First-principles data

| crystal | system | functional | total magnetic moment per atom [Bohr magnetons per atom] |
|---|---|---|---|
| CuAl₂O₄ spinel | -1% uniaxial strain along [111] | HSE06 | 0.14 |